Formula  Case  Method  Remark  ΔE_sol (free gas → lowest-energy site, negative if exothermic, median over 5 cells) [eV]
a-SiO₂  one H2 molecule  r2SCAN on r2SCAN+rVV10 geometries  not checked against measurements; a learned potential made the glass  -0.04
organosilicate glass (SiCOH) with CH3/Si = 2/3 (Si₂₇C₁₈O₄₅H₅₄ model)  one Cl2 molecule  PBE0-D3(BJ) on r2SCAN+rVV10 geometries  not checked against measurements; the glass is a bond-switching model; for the intact gas, which may also react with the glass  -0.41
organosilicate glass (SiCOH) with one methyl group to three Si (modelled as Si30C10O55H30)  one NO molecule  PBE0-D3(BJ) on r2SCAN+rVV10 geometries  not checked against measurements; the glass is a bond-switching model; the search can miss sites where the gas takes an electron or reacts; in some cells a lower site may be missing  -0.24
a-Si₄O₅N₂  one Ne atom  rev-vdW-DF2 on r2SCAN+rVV10 geometries  not checked against measurements; a learned potential made the glass  -0.09